Calculated properties

Task: estimate the PET-OMat-S (machine-learned potential) result for a Li-on-Ni substitution (Li_Ni) in L12 PtNi3 [Pm-3m] (1/24 substitution).
Answer: substitution energy E_sub -0.5 eV

Q: What does PBEsol+U give for Bi substituting for Sn in Ba3MnSn2O9 [P-3m1] (1 in 4)?
A: The total spin moment per cell is 6.922 Bohr magnetons and the highest spin moment of any atom is 3.372 Bohr magnetons.

Task: estimate the DFT-HSE06 result for monoclinic CdIn2S2Se2 [C2].
Answer: a 8.209 Å, b-axis length 11.41 Å and length of lattice vector c 5.835 Å

Q: What does HISS give for a neutral Al monovacancy (V_Al) in hexagonal Hf6RuAl2 [P-62m] (calculated in a cell of 27 atoms)?
A: The electronic DOS in a window of about ±0.4 eV centered on the Fermi energy is 0.700 states/eV per atom.

Task: estimate the DFT-PBEsol result for a Pb-on-Al substitution (Pb_Al) in cubic Cd4Al6O12Te [I-43m] (1/12 substitution) (remark: doubtful: the moment doesn't fit the electron count, so bands are partly filled on this k-mesh).
Answer: total spin moment per cell 0.750 Bohr magnetons and highest spin moment of any atom 0.104 Bohr magnetons

Q: What does optB86b-vdW give for RhBiS2 [R-3m] (remark: doubtful: it includes the strain energy of another functional's geometry)?
A: The formation energy is -0.5 eV atom⁻¹.

Q: What does DFT-PBEsol give for a La-on-Ba substitution (La_Ba) (site 2 of 3) in tetragonal Ba5Ga [P4/mmm] (1/20 substitution)?
A: The a is 4.108 Å, the length of lattice vector c is 16.92 Å, the mean dopant-site bond length (CN = 5) is 3.209 Å and the ΔV_atom/V_atom is -2.287 %.

Task: estimate the PBEsol+DMFT result for the tetragonal MnFe4 (001) surface [I4/mmm] (film 7.0 angstroms in thickness).
Answer: calculated band gap 0.0 eV

Task: estimate the HSE03 result for the trigonal CoAl (11-20) surface [P3m1] (film 5.3 angstroms in thickness).
Answer: electron work function 4.2 eV

Q: What does DFT-HSE06 give for tetragonal ZrRh5In4 [P4/mmm]?
A: The electronic DOS in a window of about ±0.2 eV centered on the Fermi energy is 0.351 states/eV per atom.

Task: estimate the DFT-PBEsol result for tetragonal ZnSnSb2 [I-42d].
Answer: polycrystalline shear modulus in the Voigt-Reuss-Hill approximation 23.25 GPa, Hill-averaged Young's modulus 59.91 GPa, elastic stiffness coefficient c11 68.35 GPa, elastic stiffness coefficient c12 37.05 GPa, elastic stiffness coefficient c13 36.13 GPa and elastic stiffness coefficient c33 69.23 GPa

Q: What does DFT-PBEsol give for a neutral S monovacancy (V_S) in orthorhombic Mg4STe3 [Pmm2] (32-atom cell, chemical potentials of the pure elements)?
A: The E_f is 4.1 eV.

Task: estimate the r²SCAN+SOC result for La4SbSe3 [I4/mmm].
Answer: electronic DOS in a window of about ±0.4 eV centered on the Fermi energy 0.558 states/eV per atom

Task: estimate the DFT-r2SCAN result for a slab cut parallel to the (110) plane of Sc2RuSn (thickness: approx. 9 Å, indexing: ordered cell).
Answer: electron work function 4.0 eV

Q: What does mBEEF give for HfCoSi [I4/mmm]?
A: The electronic DOS in a window of about ±0.2 eV centered on the Fermi energy is 0.561 states/eV per atom.

Task: estimate the HISS result for the (10-10) surface of Ta4Nb5 [P-3m1] (8.0 Å film) (remark: doubtful: it includes the strain energy of another functional's geometry).
Answer: surface energy γ 2.8 J m-2